Simulation summary

| Formula | Case | Functional | Remark | Nuclear quadrupole interaction constant C_Q(¹¹⁵In) [MHz] |
|---|---|---|---|---|
| a-InGaZnO₄ cooled at a rate of 3 × 10¹² K/s | In atom (bonded to 6 O; 3.39 Å from the defect) at interstitial H (charge -1; as a hydroxyl; nearest metals In at 2.5 Å, Zn at 2.6 Å, In at 2.6 Å, Ga at 2.8 Å and Zn at 2.8 Å) | LAK on r2SCAN geometries | such values missed their lab check, which had only other elements; a learned potential made the glass; it may ionize in a larger cell; metals trap two of the electrons, and in HSE06 such forms are almost never as stable as charge +1; the sign means little, as η is near 1 | -150 |